LaZnSi [P-6m2] by DFT (r2SCAN) => volume 22.6 Å³/atom
Ni5PSb [P4/mmm, #123] by DFT (r2SCAN) => volume 12.2 Å³/atom